Simulation summary

We ran HSE06 hybrid DFT on chalcopyrite CuGaS2 and found that its calculated maximum gap around the Fermi energy is 2.150 eV and its calculated highest occupied to lowest unoccupied eigenvalue gap is 2.150 eV. In experiments on it, the band gap is 2.38 eV (chalcopyrite, 298 K).
When a neutral Sr interstitial (Sr_{i}) in ordered CsSrAs0.5Sb0.5 (P4mm) (24 atoms/cell) is calculated with DD-RSH-CAM (remark: doubtful), the calculated maximum gap around the Fermi energy is 1.096 eV.
We ran TASK on an Ag-for-Cd substitution (AgCd) (site 2 of 2) in ordered CdIn0.5Al1.5O4 (Cm) (1/4 substitution) (remark: doubtful) and found that its calculated maximum gap around the Fermi energy is 1.873 eV.
We ran HSE06 hybrid DFT on FrCu3S2 (P-3m1) and found that its calculated maximum gap around the Fermi energy is 2.729 eV and its calculated highest occupied to lowest unoccupied eigenvalue gap is 2.729 eV.
We ran DFT-LDA on a F-for-S substitution (FS) (next to 3 Cd and 3 Pb) in Pb2Cd2SnS5 (R-3m) (1/20 substitution) (remark: doubtful: the cells may differ in a second way, such as a distortion that only some of them made, so their differences needn't come from the stated change) and found that its calculated maximum gap around the Fermi energy is 0.872 eV.
We ran DFT-LDA on the neutral As vacancy (VAs) (site 5 of 5) in ordered In0.25Al0.75As (P-4m2) (32 atoms/cell) and found that its calculated maximum gap around the Fermi energy is 0.291 eV and its calculated highest occupied to lowest unoccupied eigenvalue gap is 0.000 eV.
When a K-for-Sr substitution (KSr) in SrGd2O4 (Fd-3m) (1/4 substitution) is calculated with HSE06 hybrid DFT, the calculated maximum gap around the Fermi energy is 4.676 eV, the calculated highest occupied to lowest unoccupied eigenvalue gap is 0.000 eV, the cell spin magnetic moment is 55 μB and the maximum site-projected spin moment is 6.840 μB.
We ran CAM-B3LYP on GaAl3N3P (Amm2) and found that its calculated maximum gap around the Fermi energy is 3.205 eV and its calculated highest occupied to lowest unoccupied eigenvalue gap is 3.205 eV.
When an Al-for-Li substitution (AlLi) in ilmenite-type LiNbO3 (R-3) (1/8 substitution) is calculated with B3LYP, the calculated maximum gap around the Fermi energy is 4.028 eV, the cell spin magnetic moment is 2 μB and the maximum site-projected spin moment is 0.274 μB. Measurements on undoped LiNbO3 (phase not stated) find a band gap of 4.19 eV (6 K, indirect, optical absorption).
When stannite Cu2HgSiTe4 is calculated with TPSSh, the calculated maximum gap around the Fermi energy is 0.650 eV and the calculated highest occupied to lowest unoccupied eigenvalue gap is 0.650 eV.
We ran HSE06 hybrid DFT on YAuOSe (Cmme) and found that its calculated maximum gap around the Fermi energy is 1.303 eV and its calculated highest occupied to lowest unoccupied eigenvalue gap is 1.303 eV.
When the neutral As vacancy (VAs) (next to 1 Al and 3 Ga) in Ga4Al3As7 (R3) (42 atoms/cell) is calculated with HSE06 hybrid DFT, the calculated maximum gap around the Fermi energy is 0.949 eV and the calculated highest occupied to lowest unoccupied eigenvalue gap is 0.000 eV.